SiZr3 (101) (P42/n) by DFT-r2SCAN → work function 3.50 eV
AgGaPd2 (103) (P4/mmm) by DFT-r2SCAN → work function 4.59 eV
L12-ordered CoPd3 (211) by DFT-r2SCAN → work function 4.73 eV
AuBaGa (10-13) (P63/mmc) by DFT-r2SCAN → work function 2.52 eV
Sc5Ge2 (C2/c), (111) surface by DFT-r2SCAN → work function 2.95 eV
epsilon-dititanium nitride (110) by DFT-PBEsol → work function 3.61 eV
Hf2N4Ta (110) (Fd-3m) by DFT-r2SCAN → work function 3.91 eV
CuGeHf (210) (Pnma) by DFT-r2SCAN → work function 4.34 eV
Pt2ThZn4 (321) (I4/mmm) by DFT-r2SCAN → work function 3.68 eV
Co2Fe7Lu3 (0001) (R-3m) by DFT-r2SCAN → work function 3.06 eV
A15 Mo3Pt (211) by r2SCAN+rVV10 → work function 4.56 eV
RhScSi (101) (Pnma) by DFT-r2SCAN → work function 3.39 eV